First-principles data

Task: estimate the PBEsol result for RuGa2 (Fddd) (+0.75% biaxial strain in the (001) plane).
Answer: E(ε) − E(0) 1.163 meV atom⁻¹ and average of the two in-plane principal stresses (tension taken as positive) 2.235 GPa

Task: estimate the PBEsol result for Ti6InSn (P-6m2) (remark: without LO-TO splitting).
Answer: highest Γ-point phonon frequency 272 cm^-1

Q: What does r²SCAN+rVV10 give for barium copper oxide (Ba3Cu2O5) (No. 71)?
A: The atomic volume is 16.0 Å3/atom.

Task: estimate the HSE06 result for NaClF2 (P63/mmc).
Answer: computed direct band gap 4.418 eV

Q: What does r2SCAN give for Sc4Au3In (R-3m) (+1% biaxial strain in the (10-10) plane)?
A: The lowest zone-centre optic mode frequency (negative when imaginary) is 13.52 cm^-1.

Q: What does PBEsol give for CdScS2 (R-3m)?
A: The Debye temperature from elastic constants is 316.7 K.

Task: estimate the r2SCAN result for GaAlAsBi (No. 156).
Answer: atomic volume 27.3 Å3/atom

Task: estimate the PBEsol+SOC result for barium vanadium oxide (Ba2VO4) (No. 139).
Answer: near-Fermi-level density of states (DOS, window half-width ≈ 0.2 eV) 0.553 states/eV per atom, largest single-site spin moment (m_max) 0.701 μ_B and largest absolute orbital contribution to an atom's magnetic moment 0.042 μ_B

Task: estimate the PBEsol result for francium silver chloride (Fr2AgCl5) (No. 123).
Answer: near-Fermi-level density of states (DOS, window half-width ≈ 0.2 eV) 0.492 states/eV per atom, VRH shear modulus G 6.86 GPa, Hill-averaged Young's modulus 17.19 GPa, elastic tensor component C11 19.26 GPa, elastic tensor component C12 3.43 GPa and elastic tensor component C13 8.93 GPa

Task: estimate the PET-OMAD-S (machine-learned potential) result for magnesium yttrium oxide (MgY3O) (No. 221) (remark: without LO-TO splitting).
Answer: highest Γ-point phonon frequency 395 cm^-1

Q: What does HSE06+D3 give for NaAlP2Se4S2 (No. 1)?
A: The computed bandgap energy is 3.14 eV.

Task: estimate the TM result for the Sc-Fe-Rh compound Sc3FeRh2 (No. 123).
Answer: net spin moment 0.00 μB/atom

Task: estimate the SCAN+rVV10 result for InGa4As2N2Sb (No. 8) (remark: doubtful: it includes the strain energy of another functional's geometry).
Answer: ΔE_mix vs. Cm InGa4As4Sb and Cm InGa4N4Sb 70.94 meV atom⁻¹

Task: estimate the OFR2 result for Hf2Nb2CN3 (Pmmm).
Answer: atomic volume 11.2 Å3/atom

Q: What does r2SCAN give for Al3InS4Se2 (No. 8)?
A: The density ρ is 3.060 g/cc, the mean NN distance is 2.312 angstrom, the lattice constant a is 12.52 angstrom, the lattice parameter b is 6.896 angstrom, the unit-cell parameter c is 7.131 angstrom and the conventional unit cell angle β is 121.9 degrees.

Task: estimate the HSE06 result for HgCd4Se2Te3 (R3m) (on the lattice of HgZn4Se2Te3).
Answer: computed bandgap energy 1.02 eV

Task: estimate the r²SCAN+rVV10 result for aluminium tantalate (AlTaO4) (No. 12).
Answer: enthalpy of formation -3.24 eV per atom

Q: What does PET-MAD-S 1.6 (machine-learned potential) give for GaAlPSb (No. 17)?
A: The enthalpy of formation is -0.36 eV per atom.

Task: estimate the LDA result for indium tin sulfide (In2SnS) (No. 122) (+0.75% (001) biaxial strain).
Answer: E(ε) − E(0) 0.435 meV atom⁻¹ and average of the two in-plane principal stresses (tension taken as positive) 0.368 GPa

Q: What does PBEsol give for Hg3Se2Cl2 (No. 199) (remark: without LO-TO splitting)?
A: The highest Γ-point phonon frequency is 219 cm^-1.

Q: What does WC give for the Ir-Cu compound IrCu (No. 221)?
A: The near-Fermi-level density of states (DOS, window half-width ≈ 0.2 eV) is 1.753 states/eV per atom and the average Fermi velocity is 3.136 10⁵ m/s.

Q: What does SevenNet-l3i5 (machine-learned potential) give for the Ti-Mo-Ir compound Ti4MoIr3 (No. 123)?
A: The atomic volume is 15.4 Å3/atom.

Q: What does r2SCAN give for barium magnesium lead silicide (BaMg4Pb2Si) (No. 123)?
A: The lowest zone-centre optic mode frequency (negative when imaginary) is 38.47 cm^-1.

Q: What does PBEsol give for beta-cristobalite silicon dioxide (No. 122) (+3% [100] uniaxial strain, lateral dimensions fixed)?
A: The E(ε) − E(0) is 3.356 meV atom⁻¹ and the tension-positive uniaxial stress is 2.630 GPa.